Computed values

## Si(111), with one H on each top Si atom, etch step (*Si)GeHCl2 + H2O(g) → *SiH + GeHCl2(OH)(g) (H2O breaking the last Ge-Si back bond), 1.15 nm² cell
transition-state theory on r2SCAN+rVV10 results
remark: this method missed its lab check on barriers
log10 of the rate of crossing the barrier in s⁻¹ (from the gas at 1 Torr, per free site, 25 °C): -26.7
log10 of the rate of crossing the barrier in s⁻¹ (from the gas at 1 Torr, per free site, 250 °C): -14.3
log10 of the rate of crossing the barrier in s⁻¹ (from the gas at 1 Torr, per free site, 600 °C): -7.6
log10 of the rate constant of crossing the barrier in s⁻¹ (from the adsorbed state, 25 °C): -21.8
log10 of the rate constant of crossing the barrier in s⁻¹ (from the adsorbed state, 250 °C): -7.9
log10 of the rate constant of crossing the barrier in s⁻¹ (from the adsorbed state, 600 °C): -0.6

## H-covered Si(001)-(2×1) with rebonded SB step edges, apart from the reacting sites, reaction SiHCl3(g) → SiHCl2* + Cl* (dissociative adsorption) at two neighbouring rebonded atoms at a step's foot (bare Ge and bare Ge), 4.73 nm² cell
transition-state theory on HSE06-D3(BJ)//r2SCAN+rVV10 results
remark: r2SCAN+rVV10 missed its lab check on barriers
log10 of the rate of crossing the barrier in s⁻¹ (from the gas at 1 Torr, per free site, 400 °C): 3.4
log10 of the rate of crossing the barrier in s⁻¹ (from the gas at 1 Torr, per free site, 600 °C): 3.0
log10 of the rate of crossing the barrier in s⁻¹ (from the gas at 1 Torr, per free site, 800 °C): 2.8
log10 of the rate of crossing the barrier in s⁻¹ (from the gas at 1 Torr, per free site, 1000 °C): 2.7
log10 of the rate constant of crossing the barrier in s⁻¹ (from the adsorbed state, 400 °C): 10.4
log10 of the rate constant of crossing the barrier in s⁻¹ (from the adsorbed state, 600 °C): 10.8

## α-cristobalite SiO2(101) with 4.9 single silanols per nm², reaction O-H* + SiMe3Cl → O-SiMe2Cl* + CH4 (first ligand exchange), 1.63 nm² cell
transition-state theory on RPBE//r2SCAN+rVV10 results
remark: r2SCAN+rVV10 missed its lab check on barriers; a lower path may exist; other bonds change too
log10 of the rate of crossing the barrier in s⁻¹ (from the gas at 1 Torr, per free site, 100 °C): -28.8
log10 of the rate of crossing the barrier in s⁻¹ (from the gas at 1 Torr, per free site, 200 °C): -22.6
log10 of the rate of crossing the barrier in s⁻¹ (from the gas at 1 Torr, per free site, 300 °C): -18.6
log10 of the rate of crossing the barrier in s⁻¹ (from the gas at 1 Torr, per free site, 400 °C): -15.7

## Ge(100)-(2×1) slab fully Cl-capped at the dimers, one Cl per dimer atom, etch step (*Ge)2GeCl2 + Cl2(g) → (*Ge)GeCl3 + *GeCl (Cl2 breaking the Ge-Ge back bond; once the site has reacted with 1 Cl2), 1.28 nm² cell
transition-state theory on r2SCAN+rVV10 results
remark: this method missed its lab check on barriers; a lower path may exist; includes the strain of a crowded layer
log10 of the rate of crossing the barrier in s⁻¹ (from the gas at 1 Torr, per free site, 25 °C): -1.7
log10 of the rate of crossing the barrier in s⁻¹ (from the gas at 1 Torr, per free site, 250 °C): 0.0
log10 of the rate of crossing the barrier in s⁻¹ (from the gas at 1 Torr, per free site, 600 °C): 1.0
log10 of the rate constant of crossing the barrier in s⁻¹ (from the adsorbed state, 25 °C): 4.6
log10 of the rate constant of crossing the barrier in s⁻¹ (from the adsorbed state, 250 °C): 7.6